First-principles data

| formula | space group | system | functional | remark | result |
|---|---|---|---|---|---|
| Zr2VTa | R-3m | - | SevenNet-l3i5 (machine-learned potential) | not the ground state | compression modulus 131 GPa |
| La2Pd3Ge | R-3m, #166 | - | DFT-PBEsol | - | elastic stiffness constant C33 173.4 GPa; elastic stiffness constant C44 19.37 GPa; polycrystalline Poisson's ratio ν (Hill average) 0.368; polycrystalline longitudinal sound velocity 4.099 km/s; transverse wave speed c_T in a polycrystalline solid 1.874 km/s; Debye temperature from elastic constants 234.2 K |
| K2Na2HgAs2 | R-3m, #166 | - | DFT-PBEsol | doubtful: two programs disagree under PBEsol | polycrystalline Poisson's ratio ν (Hill average) 0.335; transverse wave speed c_T in a polycrystalline solid 1.409 km/s; Debye temperature from elastic constants 146.8 K |
| ScBiV2O8 | I-4m2 | - | DFT-r2SCAN | - | orientation-averaged phonon thermal conductivity at room temperature 2.006 W/(m K); κ_lat ⊥ c at room temperature 1.966 W/(m K); phonon thermal conductivity along the c-axis at room temperature 2.085 W/(m K); average lattice thermal conductivity of the isotopically pure crystal at room temperature 2.006 W/(m K) |
| SnClI | Pnma, #62 | - | SCAN0 | - | calculated energy gap 4.00 eV |
| CsYIn2I4Br2 | P1, #1 | -1% [001] uniaxial strain | evGW0@r²SCAN | - | calculated energy gap 4.06 eV |
| Cd4LaY | F-43m | - | DFT-PBEsol | - | lowest optical-branch frequency at the BZ center (negative for an imaginary mode) 60.67 cm^-1; λ 0.538; electron mean free path at room temperature 3.903 nm |
| PtRh2Al4 | Cmmm, #65 | - | DFT-PBEsol | - | room-temperature resistivity 11.6 μΩ-cm |
| HfZrSnSe5Te | Cm, #8 | - | DFT (LDA) | - | DOS within ~0.4 eV of E_F 0.234 states/eV per atom |
| zinc-blende MnN | F-43m | - | DFT-PBEsol | - | elastic stiffness constant C44 12.28 GPa; polycrystalline Poisson's ratio ν (Hill average) 0.465; polycrystalline longitudinal sound velocity 7.281 km/s; transverse wave speed c_T in a polycrystalline solid 1.875 km/s; Debye temperature from elastic constants 303.0 K |
| Y2AgHgGa4Al2 | C222, #21 | - | HSE12 | - | atomic volume 19.5 A^3/atom |
| W2O2I7Br | P1, #1 | - | r²SCAN+rVV10 | - | average I nearest-neighbor distance 2.694 Å |
| CaPb2Br5Cl | Cm, #8 | - | DFT (LDA) | doubtful: it includes the strain energy of another functional's geometry | ΔE_mix vs. C2/m CaPb2Br6 and C2/m CaPb2Cl6 -3.488 meV per atom |
| AlNbO4 | F-43m, #216 | - | DFT-PBEsol | - | E_form -2.84 eV atom⁻¹ |
| NaCaAs | F-43m, #216 | - | mBEEF | - | calculated minimum vertical band gap 2.553 eV |
| Ga3AlNAs3 | Pmm2, #25 | - | GW (G0W0@HSE06) | - | calculated energy gap 1.09 eV |